Task: estimate the ωB97M-V//ωB97X-D3(BJ) result for the gas-phase dissociation Ga(AsH3)⁺ → Ga + AsH3⁺ (remark: not checked against measurements).
Answer: ΔE_diss(0 K) 4.46 eV

Task: estimate the r²SCAN+rVV10 result for wurtzite-type Al₀.₆₇Sc₀.₃₃N with lanthanum substituted on 16.7% of the cation sites (Al₂₄Sc₁₆La₈N₄₈ SQS (one configuration), (0001) film strained biaxially by +1%, homogeneous +P to -P or reverse switching through the layered hexagonal structure).
Answer: average displacement of the anions with respect to the cations 0.966 angstrom and average dynamical charge per anion along the switching path -3.04 e

Q: What does ωB97M-V//ωB97X-D3(BJ) give for the gas-phase dissociation n-C6H14⁺ → nPr⁺ (rearranged) + nPr (parent molecule: hexane) (remark: not checked against measurements)?
A: The ΔE_diss(0 K) is 0.95 eV.

Q: What does binary-encounter-Bethe (BEB) theory on Hartree-Fock orbitals with an ωB97M-V threshold give for gaseous In(allyl)2 (name: bis(allyl)indium) (remark: not checked against measurements)?
A: The total electron ionization (EI) cross-section maximum is 19.6 Å² and the electron energy at the peak of the ionisation cross section is 71 eV.